| Formula | Space group | Method | Remark | ΔE_mix vs. Pmmm V4Cr3Ru and Pmmm Mn4Cr3Ru [meV/atom] |
|---|---|---|---|---|
| RuCr3VMn3 | No. 47 | OFR2 | doubtful: the cell and its end members may not have kept one structure | -3.805 |